First-principles data

[HSEsol] Sc2TiGa (P4/mmm, no. 123): bulk modulus = 89 GPa
[DFT-PBEsol] Ta2VN3 (P6_3/mmc, no. 194): bulk modulus = 345 GPa
[optB88-vdW] Pt4Si3Ge5 (P-43m, no. 215): bulk modulus = 112 GPa
[DFT-r2SCAN] ZrV3C4 (Pm-3m, no. 221): bulk modulus = 278 GPa
[DFT-PBEsol] Cu4Zn2Sn2Se7S (P1, no. 1): bulk modulus = 67 GPa
[SOGGA] BaSrTa4O12 (P2/m): bulk modulus = 131 GPa
[PET-OMAD-S+D3(BJ) (machine-learned potential)] Si2SSe3 (Cm, no. 8) (remark: doubtful: it relaxed to a cell whose proportions differ from the given one's by over 8%): bulk modulus = 20 GPa
[Stillinger-Weber (force field)] Cd2Hg2Se3Te (Pm): bulk modulus = 50 GPa